Calculated properties

compound & symmetry & functional & remark & ΔH$_{f}$ [eV/atom] \\
\hline
CuNa$_{4}$Br$_{5}$ & R3m, #160 & DFT-HSE06 & - & -1.4 \\
AlPbZnZr & Pmmm, #47 & DFT (LDA) & - & -0.2 \\
LuCo2As2 & I4/mmm & DFT-HSE06 & - & -0.7 \\
FeAu3C6N6 & P-31m & WC & doubtful: it includes the strain energy of another functional's geometry & 0.5 \\
Cu$_{3}$Au$_{4}$ & Immm, #71 & DFT-PBEsol & - & 0.0 \\
Ag2ZnSiSTe3 & Cm & DFT-r2SCAN & - & -0.3 \\
In$_{3}$Ga$_{4}$N$_{7}$ & R3m, #160 & DFT-HSE06 & - & 0.1 \\
Cd$_{2}$AsCl & R3m, #160 & WC & - & -0.3 \\
ordered Rb$_{3}$OCl$_{0.5}$Br$_{0.5}$ & Cmmm, #65 & WC & doubtful: it includes the strain energy of another functional's geometry & -1.5 \\
NaSbTe$_{2}$ & C2/c, #15 & MACE-MPA-0 (machine-learned potential) & - & -0.5 \\
Sn$_{6}$GeSi$_{5}$ & P3m1, #156 & PET-MAD-S 1.6+D3(BJ) (machine-learned potential) & - & 0.2 \\
Ni$_{3}$Mo & R$\bar{3}$m, #166 & r2SCAN+rVV10 & - & 0.2 \\